Simulation summary

hexagonal La2O3 in P-3m1, N on O's site next to a vacancy of La, charge +1, at a 4-fold site of O, C1 symmetry, local vibrational mode: the 3rd highest of 3 by r2SCAN → fractional contribution to the kinetic energy of the mode from one oxygen atom located 1.38 Å from the defect nitrogen 0.48, fractional contribution to the kinetic energy of the mode from one oxygen atom located 1.36 Å from the defect nitrogen 0.39, fraction of the mode's kinetic energy localized on the defect's N atom 0.12
gaseous W(PF3)2, name: bis(trifluorophosphine)tungsten by G0W0@ωB97X-D3(BJ)//ωB97X-D3(BJ) (remark: not checked against measurements) → negative of the energy of occupied level 1 relative to vacuum, counted from the highest, degenerate levels grouped 7.4 eV, negative of the energy of occupied level 2 relative to vacuum, counted from the highest, degenerate levels grouped 7.9 eV, negative of the energy of occupied level 3 relative to vacuum, counted from the highest, degenerate levels grouped 8.3 eV, negative of the energy of occupied level 4 relative to vacuum, counted from the highest, degenerate levels grouped 8.9 eV, negative of the energy of occupied level 5 relative to vacuum, counted from the highest, degenerate levels grouped 12.3 eV, negative of the energy of occupied level 6 relative to vacuum, counted from the highest, degenerate levels grouped 12.6 eV